Simulation summary

Crystal & Space group & Theory & Remark & Result \\
\hline
triclinic Fe8Pt6CoPd intermetallic & P-1 & HSE12s & doubtful: it includes the strain energy of another functional's geometry & energy of mixing from Fe4Pt3Co and Fe4Pt3Pd in the C2/m structure -10.03 meV/atom \\
triclinic Nb2Ru3Ni3Al4 intermetallic & P1 & r²SCAN+rVV10 & - & density of states within about 0.4 eV of the Fermi level 0.507 states/eV per atom \\